First-principles data

We ran DFT (r2SCAN) on NiScZn₄ in Pmma, no. 51 and found that its density of states at the Fermi energy is 0.41 per eV per atom.